Calculated properties

Compound & Case & Theory & Remark & Hf 4f binding energy shift relative to the average inside the defect-free amorphous HfO2 [eV] \\
\hline
amorphous SiO2 capped with amorphous HfO2 & Hf atom (bonded to 5 O at 1.96 to 2.28 Å and 2 H at 2.00 to 2.33 Å; bonded to the added H; 1.5 Å into the amorphous HfO2 from the interface) at an O vacancy with added 2 H (charge 0; 0.6 Å into the amorphous HfO2 from the interface) in a stack & r2SCAN ΔSCF on HSE06 geometries & atoms' shifts narrowly missed their lab check; one small model of the interface; includes a wider rearrangement of the stack; the frozen core made Hf's shifts 21% too large in test molecules & -0.05 \\